DFT results

Q: What does transition-state theory on r2SCAN+rVV10 (no better than guessing on published processes) give for the initial uptake of bis(cyclopentadienyl)ruthenium after the inhibitor 3-hexyne (100 Pa; a full layer wherever it stays) on bare Ru(0001) vs. methylated amorphous SiO<sub>2</sub> standing in for SiOCH, σ(Si-CH<sub>3</sub>) = 2.8 nm⁻², σ(OH) = 1.4 nm⁻² (at 10 Pa precursor) (remark: this method missed its lab check on sticking probabilities; first steps on ideal surfaces, not a film's selectivity; one patch of a glass that a learned potential made; the slab may have a lower form; this approach missed its lab check on selectivity; uptake on Ru(0001) is rough; uptake on SiOCH may be too low)?
A: The base-10 logarithm of the uptake rate on Ru(0001) relative to SiOCH at 150 °C is -4.7, the base-10 logarithm of the uptake rate on Ru(0001) relative to SiOCH at 250 °C is -4.7 and the base-10 logarithm of the uptake rate on Ru(0001) relative to SiOCH at 350 °C is -4.7.